First-principles data

Compound, System, Functional, Remark, "Mean electron affinity χ of the two faces, referenced to the bulk conduction band minimum [eV]"
unsupported 8-cation-layer ZrO2 (112) slab cleaved from the tetragonal P42/nmc phase, "indexing cell 3.6 Å × 3.6 Å × 5.2 Å, HCl uptake of 3 per 37 Å² per side", r2SCAN+rVV10, not checked against measurements; it may have no barrier to the lower form; sensitive to the arrangement of H; only metastable; the k-mesh can miss a band edge, 4.21